| Compound | Case | Theory | Remark | Result |
|---|---|---|---|---|
| hydroxylated monoclinic ZrO2 (-111) facet with 4.5 μ-OH groups per nm² | surface O atom (bonded to Zr, and to Hf of the adsorbate; accepting an H bond from O; 0.4 Å above the adsorbate-free surface's top heavy atom) beside the adsorbed product of the step O-H* + Hf(NEtMe)4 → O-Hf(NEtMe)3* + HNEtMe, 0.75 nm⁻² coverage | r2SCAN ΔSCF on r2SCAN+rVV10 geometries | its lab check passed, but had no case like this; the product may have lower forms | BE(O 1s) relative to E_vac of the surface prior to adsorption (single-line experimental calibration) 534.41 eV; O 1s chemical shift referenced to the substrate's own O 1s line -0.25 eV; initial-state part of BE(O 1s) − BE(substrate O 1s) -0.28 eV; O 1s final-state shift vs. the substrate line 0.03 eV |
| Si(111), with one H on each top Si atom | O atom (in C5H3F6O2; bonded to H and C; donating an H bond to O) of reacted hexafluoroacetylacetone (enol) (turned into C5H3F6O2 (with H from the slab, on Si)), coverage 0.87 per nm² | r2SCAN ΔSCF on r2SCAN+rVV10 geometries | its lab check passed, but had no case like this; other products may be lower | BE(O 1s) relative to E_vac of the surface prior to adsorption (single-line experimental calibration) 538.21 eV |
| amorphous SiO2 with 4.1 OH per nm² | surface O atom (bonded to Si, and to Hf of the adsorbate; 0.5 Å below the adsorbate-free surface's top heavy atom; one of 3 alike) beside the adsorbed product of the step O-H* + (O)2Hf(C5H5)(NMe2)* → (O)3Hf(C5H5)* + HNMe2 (earlier: HfCp(NMe2)3 binds at O-H and loses NMe2 as HNMe2, then the grafted group loses NMe2 as HNMe2 to another O-H), coverage 0.69 per nm² | PBEsol ΔSCF on r2SCAN+rVV10 geometries | its lab check passed, but had no case like this; one small patch, and a learned potential made the glass; the surface is metastable, as it has a lower form; the product may have lower forms | BE(O 1s) relative to E_vac of the surface prior to adsorption (single-line experimental calibration) 537.13 eV; O 1s chemical shift referenced to the substrate's own O 1s line -1.03 eV |
| hydroxylated alpha-phase Al2O3 (0001) with 15.3 × 10¹⁴ bridging OH groups per cm² | surface O atom (bonded to 2 Al, and to Al of the adsorbate; accepting an H bond from O; level with the adsorbate-free surface's top heavy atom) beside the adsorbed product of the step O-AlMe2* + H2O → O-AlMe(OH)* + CH4 (earlier: AlMe3 monomer binds at O-H and loses Me as CH4), 0.73 nm⁻² coverage | r2SCAN ΔSCF on r2SCAN+rVV10 geometries | its lab check passed, but had no case like this; the product may have lower forms | BE(O 1s) relative to E_vac of the surface prior to adsorption (single-line experimental calibration) 533.88 eV; O 1s chemical shift referenced to the substrate's own O 1s line -0.36 eV; initial-state part of BE(O 1s) − BE(substrate O 1s) -0.75 eV; O 1s final-state shift vs. the substrate line 0.39 eV |
| Ru(0001) (clean surface) | O atom (bonded to H and C) of intact adsorbed acetic acid, 0.99 nm⁻² coverage | r2SCAN ΔSCF on r2SCAN+rVV10 geometries | - | Fermi-referenced O 1s XPS binding energy calibrated to a single measured peak 533.18 eV |
| pristine surface of amorphous InGaZnO4 | O atom (bonded to C and Si; O-C 1.41 Å, O-Si 1.69 Å) of intact adsorbed Si(OEt)4, 0.86 nm⁻² coverage | HSE06 ΔSCF on r2SCAN+rVV10 geometries | its lab check passed, but had no case like this; one small patch, and a learned potential made the glass; at best metastable, as a reacted form is lower | BE(O 1s) relative to E_vac of the surface prior to adsorption (single-line experimental calibration) 537.10 eV; O 1s chemical shift referenced to the substrate's own O 1s line 1.05 eV |
| bare monoclinic HfO2(-111) | surface O atom (bonded to 3 Hf, and to Zn of the adsorbate; 0.6 Å below the adsorbate-free surface's top heavy atom) beside intact adsorbed ZnEt2, coverage 0.76 per nm² | r2SCAN ΔSCF on r2SCAN+rVV10 geometries | its lab check passed, but had no case like this | BE(O 1s) relative to E_vac of the surface prior to adsorption (single-line experimental calibration) 535.18 eV; O 1s chemical shift referenced to the substrate's own O 1s line -0.31 eV; initial-state part of BE(O 1s) − BE(substrate O 1s) -0.25 eV; O 1s final-state shift vs. the substrate line -0.06 eV |
| pristine MgO (100) facet | O atom (bonded to C; O-C 1.15 Å) of intact adsorbed W(CO)6, 0.71 nm⁻² coverage | r2SCAN ΔSCF on r2SCAN+rVV10 geometries | its lab check passed, but had no case like this | BE(O 1s) relative to E_vac of the surface prior to adsorption (single-line experimental calibration) 537.21 eV; O 1s chemical shift referenced to the substrate's own O 1s line 3.34 eV; initial-state part of BE(O 1s) − BE(substrate O 1s) 3.50 eV; O 1s final-state shift vs. the substrate line -0.16 eV |
| pristine (110) facet of rutile-type TiO2 | O atom (in ClMoO2; bonded to Mo, and to Ti of the surface) of the adsorbed product of the step MoO2Cl2 → MoO2Cl* + Cl*, 0.87 nm⁻² coverage | r2SCAN ΔSCF on r2SCAN+rVV10 geometries | its lab check passed, but had no case like this; the product may have lower forms | BE(O 1s) relative to E_vac of the surface prior to adsorption (single-line experimental calibration) 536.27 eV; O 1s chemical shift referenced to the substrate's own O 1s line 0.21 eV; initial-state part of BE(O 1s) − BE(substrate O 1s) 0.32 eV; O 1s final-state shift vs. the substrate line -0.11 eV |
| AlN(0001) with 75% OH and 25% H2O on the top-layer Al sites | surface O atom (bonded to H and Al; accepting an H bond from O, donating an H bond to Cl; level with the adsorbate-free surface's top heavy atom) beside intact adsorbed HfCl4, 1.00 nm⁻² coverage | PBEsol ΔSCF on r2SCAN+rVV10 geometries | its lab check passed, but had no case like this; the slab has an unscreened polarization field; the surface is metastable, as it has a lower form; the slab's own field lowers the top's lines by roughly 0.55 eV against the substrate's; at best metastable, as a reacted form is lower; a bond of the surface opens | BE(O 1s) relative to E_vac of the surface prior to adsorption (single-line experimental calibration) 536.13 eV |
| amorphous HfO2 film between (0001)-oriented ruthenium electrodes | O atom (bonded to 4 Hf at 2.05 to 2.69 Å; 2.1 Å from the defect's centre; 3.4 Å into the amorphous HfO2 from the electrode's outer plane) at an O vacancy (2.2 Å into the amorphous HfO2 from the electrode's outer plane) in a stack | LAK ΔSCF on r2SCAN geometries | atoms' shifts narrowly missed their lab check; one small model of the interface; the stack has a lower, rebuilt form; includes a wider rearrangement of the stack; the oxide's binding energies are probably too high | XPS binding energy of O 1s with respect to the Fermi level, calibrated to a single experimental line 530.20 eV |
| m-phase ZrO2(010) film between TiN(001) contacts with 5.5 added oxygen atoms per square nanometer | O atom (bonded to 3 Zr at 2.08 to 2.16 Å; 4.2 Å into the monoclinic ZrO2(010) from the electrode's outer plane) in a stack | PBEsol ΔSCF on r2SCAN geometries | atoms' shifts narrowly missed their lab check; one small model of the interface; the oxide's binding energies are probably too high | XPS binding energy of O 1s with respect to the Fermi level, calibrated to a single experimental line 530.28 eV |